DFT results

At the ωB97X-D3(BJ) level, an intermediate of the gas-phase reaction Si(OCH3)3(CH2CH2CH3) + cyclo[OSiH2OSiH2OSiH2] → Si(OCH3)2(CH2CH2CH3)(OSiH2OSiH2OSiH2OCH3) (singlet, with both the old and the new bonds; second reactant: a molecular model of a siloxane ring of three Si; surface modeled: silica) shows an entropy at 298 K and 1 bar relative to the separated reactants of -210.4 J/(mol K), a O-Si distance (additional bond between the two reactants) of 2.02 Å, a O-Si Mayer bond order (additional bond between the two reactants) of 0.41 and a total Hirshfeld charge on the first reactant's atoms of 0.17 e.